Computed values

compound  symmetry  system  functional  electron affinity [eV]
Li$_{2}$FCl(11$\bar{2}$0) slab  P3m1  d$_{slab}$ = 14.2 Å  RPBE  1.66